cyclic CH₂CH₂CH₂CH₂CH adsorbed on the Mo(110) surface by rev-vdW-DF2 (remark: this method missed its lab check) => formation energy relative to CH₄(g) and H₂(g) 2.90 eV